DFT results

monoclinic ZrO2 (P21/c), Al on Zr's site next to interstitial H, charge -1, spin 1/2, about C1 symmetry, nucleus: Zr with 7 O at 2.08 to 2.41 Å, with the most spin
functional: hybrid DFT (HSE06)
remark: hardly checked against measurements for such a metal; this charge is never the stable one; the orbital term is left out, and may be large; the isotropic part lacks core polarization
anisotropic component (A∥ − A_iso)/2 of the ⁹¹Zr hyperfine tensor: -10.6 MHz